First-principles data

Formula, Case, Method, Remark, Average ECN of Sm, Average nearest-neighbor bond length of Sm [Å], Mean net atomic charge of Sm from Bader analysis [e], Smallest samarium–samarium spacing [Å], min. V_O–Sm spacing [Å], Average change in bond vectors far from the dopants [Å]
a free-standing (001) film of 6 cation layers cut from polar orthorhombic (Pca21) HfO2, "polar axis c, 1×2 cell, with 2 × (OH⁻ added on the positive face and H⁺ added on the negative face), doped with 2 Sm for Hf and 1 O vacancy per 52 Å² cell, dopants in the outermost cation layer at the polarization's positive face", r2SCAN+rVV10, not checked against measurements; includes a lasting rearrangement of the host, 6.05, 2.375, 2.17, 3.59, 2.36, 0.02